Simulation summary

formula	symmetry	functional	energy of mixing from ZnSe and ZnS in the F-43m structure [meV/atom]
Zn₃SeS₂	Imm2	PBE	6.434